* a-SiO$_2$ functionalized with OH at 4.1 groups/nm², C atom (in C2H6HfO2; bonded to 3 H and O; 0.9 Å above the adsorbate-free surface's top heavy atom) of the adsorbed product of the step O-H* + O-Hf(OMe)3* → (O)2Hf(OMe)2* + MeOH (earlier: Hf(OMe)4 monomer binds at O-H and loses OMe as MeOH), θ = 0.69 nm⁻²: r2SCAN on r2SCAN+rVV10 geometries (remark: one small patch, and a learned potential made the glass; the surface is metastable, as it has a lower form; the product may have lower forms) Bader charge on C in the ground state 0.61 e, Bader charge on core-ionised C, counting the hole's positive charge -0.54 e, gain in QTAIM electron population of the adsorbate due to the core hole (exaggerates the charge transfer) 0.12